DFT results

K4AsP3H4 (P1) by GGA-PBEsol => enthalpy of mixing ΔH_mix from the P1 end members KPH and KAsH 4.208 meV atom⁻¹